DFT results

## hexagonal Al3BC3 (space group P63cm, #185), aluminum self-interstitial, optimal growth conditions for forming the defect
r2SCAN with HSE06 band edges results
formation energy with Fermi level at valence band top (charge +3): 0.62 eV
formation energy with Fermi level at valence band top (charge +2): 2.08 eV
formation energy with Fermi level at valence band top (charge 0): 4.93 eV
formation energy with Fermi level at valence band top (charge -1): 6.78 eV
formation energy with Fermi level at valence band top (charge -2): 9.04 eV
formation energy with Fermi level at valence band top (charge -3): 11.72 eV